Calculated properties

InAg2AsSe4 in Aem2 | r2SCAN meta-GGA | electron band mass: 0.54 mₑ